Simulation summary

crystal	system	functional	remark	rms width of the whole ESR spectrum from In, Ga and H hyperfine coupling [mT]	rms EPR linewidth ΔB_rms (whole pattern, In, Ga and H hyperfine structure, top-contributing nucleus left out) [mT]	fractional spin participation ratio in a supercell of approximately 170 atoms
InGaZnO₄ (amorphous, low density, 4.75 g/cm³)	interstitial H (charge 0; as H on metal; nearest metals Zn at 1.7 Å, Ga at 2.0 Å, Zn at 3.3 Å, Zn at 3.7 Å and In at 3.7 Å)	HSE06 on r2SCAN geometries	not checked against measurements; a learned potential made the glass; the structure isn't a minimum in HSE06; this form is never the stable one in HSE06	16.0	11.8	0.033